DFT results

Calculations on an α-NaFeO2-type SrHfN$_{2}$(10$\bar{1}$1) slab (a half layer of Sr termination above N) with r2SCAN (remark: The ionisation energy lies outside the usual range, so it may be wrong) yield a surface energy of 1.29 J/m2.
With r2SCAN, we obtain for a kieserite-type ZnSeO$_{4}$·H$_{2}$O(010) slab (2 O termination above 2 H) a surface energy of 0.51 J/m2.
With r2SCAN, we obtain for a CuTi$_{2}$O$_{2}$(PO$_{4}$)$_{2}$(100) slab (P2$_{1}$/c) (a half layer of Cu termination above O) a surface energy of 1.01 J/m2.
With r2SCAN, we obtain for a Mg$_{3}$N$_{2}$(10$\bar{1}$1) slab (R$\bar{3}$c) (a half layer of Mg termination above N, Mg and Mg) a surface energy of 2.08 J/m2.
With r2SCAN, we obtain for the (110) surface of Hf3Ge (P42/n) (ending in 2 Hf over HfGe) a surface energy of 1.88 J/m2.
With r²SCAN+rVV10, we obtain for the (100) surface of NH4NaSO4·2H2O (P212121) (ending in O (out of NaO) over half a plane of H, Na (out of NaO), O, NH3SO, H2O3, 2 H, 2 H, H2O3, NH3SO, O, NaO, 2 H, NaO and O) a surface energy of 0.41 J/m2.
With r2SCAN, we obtain for a Zr$_{6}$FeAl$_{2}$(0001) slab (P$\bar{6}$2m) (a half layer of Zr$_{3}$Fe termination above Zr$_{3}$Al$_{2}$) a surface energy of 1.90 J/m2.
With r2SCAN, we obtain for a ThRh$_{4}$B$_{4}$(101) slab (P4$_{2}$/nmc) (a half layer of Th$_{2}$B$_{2}$ termination above Rh) a surface energy of 2.14 J/m2.
With r2SCAN, we obtain for an AlN(100) slab (P4$_{2}$/mnm) (AlN termination above AlN) a surface energy of 1.74 J/m2.
Calculations on the (100) surface of Ba2SrAs4 (Fdd2) (ending in As over As and Ba2Sr) with r²SCAN+rVV10 yield a surface energy of 0.63 J/m2.
With r2SCAN, we obtain for a EuSn$_{3}$(100) slab (Pm$\bar{3}$m) (a half layer of EuSn termination above 2 Sn) a surface energy of 0.79 J/m2.
With r²SCAN+rVV10, we obtain for a NaCl-type SrSe(110) slab (SrSe termination above SrSe) a surface energy of 0.94 J/m2.
Calculations on an AlZr$_{3}$N$_{2}$(10$\bar{1}$0) slab (P6$_{3}$/mmc) (0.5 Al (out of AlZr) termination above Zr (out of ZrN), N (out of ZrN), Al$_{0.5}$Zr (out of AlZr) and ZrN) with r2SCAN yield a surface energy of 1.65 J/m2.
With r2SCAN, we obtain for the (100) surface of Al2SeO6 (Pnnm) (ending in 2 O over O) a surface energy of 1.24 J/m2.
With r2SCAN, we obtain for a GeS$_{2}$(101) slab (I$\bar{4}$2d) (a half layer of S termination above S and Ge) a surface energy of 0.56 J/m2.
Calculations on a cinnabar-type HgO(10$\bar{1}$0) slab (O termination above Hg) with r²SCAN+rVV10 yield a surface energy of 0.49 J/m2.
With r2SCAN, we obtain for a Mg$_{2}$Au$_{3}$Al(130) slab (Cmmm) (a half layer of Mg$_{2}$Al termination above Au) a surface energy of 1.18 J/m2.
Calculations on the (101) surface of HfTe4 (P4/mcc) (ending in Te over Te and Hf) with r²SCAN+rVV10 yield a surface energy of 0.50 J/m2.
With r2SCAN, we obtain for the (123) surface of Mg6In5Sn (Immm) (ending in Mg6In5Sn over Mg6In5Sn) a surface energy of 0.50 J/m2.
With r2SCAN, we obtain for a Zr$_{5}$Ge$_{4}$(100) slab (P4$_{1}$2$_{1}$2) (Ge termination above a half layer of Zr and Ge) a surface energy of 1.79 J/m2.
Calculations on a La$_{3}$MnGa$_{5}$O$_{14}$(10$\bar{1}$1) slab (P321) (a half layer of Ga termination above 2 O) with r²SCAN+U yield a surface energy of 1.41 J/m2.
With r²SCAN+rVV10, we obtain for a Sc(NH$_{3}$)Br$_{3}$(010) slab (P$\bar{1}$) (Br termination above Br) a surface energy of 0.26 J/m2.
With r2SCAN, we obtain for a ScTi$_{9}$N$_{9}$($\bar{1}$21) slab (P$\bar{1}$) (ScTi$_{9}$N$_{9}$ termination above ScTi$_{9}$N$_{9}$) a surface energy of 1.56 J/m2.
With r²SCAN+rVV10, we obtain for the (10-1) surface of Ba2SnTe2S2 (P21/m) (ending in Ba over Te) a surface energy of 0.32 J/m2.
Calculations on the (10-10) surface of La16Al13 (P-62m) (ending in Al over 2 La) with r2SCAN yield a surface energy of 0.95 J/m2.
Calculations on a ZrNiP$_{2}$(100) slab (P4/nmm) (ZrNiP$_{2}$ termination above ZrNiP$_{2}$) with r2SCAN yield a surface energy of 1.67 J/m2.
Calculations on an Y$_{5}$PtBi$_{2}$(100) slab (Pnma) (Y termination above Y and 2 Bi) with r²SCAN+rVV10 yield a surface energy of 1.11 J/m2.
Calculations on a K$_{2}$CdCr$_{2}$O$_{8}$·2H$_{2}$O(01$\bar{1}$) slab (P$\bar{1}$) (KH termination above O) with r2SCAN yield a surface energy of 0.26 J/m2.
With r²SCAN+rVV10, we obtain for a Bi$_{2}$Sn$_{3}$Te$_{6}$(0001) slab (R$\bar{3}$m) (Te termination above Bi) a surface energy of 0.15 J/m2.
With r²SCAN+rVV10, we obtain for the (11-1) surface of C6H8CdN10O4 (C2/c) (ending in H (out of NH) over H (out of CH), N (out of ON), Cd, O (out of ON), C (out of CH), CO, N (out of NH) and NH2) a surface energy of 0.34 J/m2.
With r²SCAN+rVV10, we obtain for a Ba$_{2}$GaSbS$_{5}$(011) slab (Pnma) (BaS termination above SbS$_{2}$) a surface energy of 0.38 J/m2.
With r2SCAN, we obtain for a Hf$_{2}$Ta$_{2}$C$_{3}$(201) slab (C2/m) (Hf termination above C) a surface energy of 2.59 J/m2.